Crystal	Space group	Case	Functional	Result
zircon-type terbium arsenate	-	-	DFT-r2SCAN	Froehlich coupling parameter of the electron polaron 1.98; conduction-band polaron binding energy 124 meV; m*$_{pol}$ (electron) 0.67 m0; mean polar LO phonon energy 61 meV
YAgSe$_2$	P2$_1$2$_1$2$_1$	-	r²SCAN with spin–orbit coupling	thermoelectric power of the undoped crystal at 900 K 97 uV/K
La(CN2)F	Cmcm	-	DFT-r2SCAN	average vibrational frequency of the lanthanum atoms 128 cm⁻¹; average vibrational frequency of the carbon atoms 876 cm⁻¹; average vibrational frequency of the nitrogen atoms 581 cm⁻¹; average vibrational frequency of the fluorine atoms 213 cm⁻¹
ZnGa$_4$As$_4$S	R3m	absolute temperature 600 K	DFT-r2SCAN	lattice thermal conductivity along the a axis within a single 100 nm grain 5.6 W/m-K; grain-interior phonon thermal conductivity parallel to b at 100 nm grain size 5.6 W/m-K; κ$_L$ ∥ c (within one 100 nm grain) 3.8 W/m-K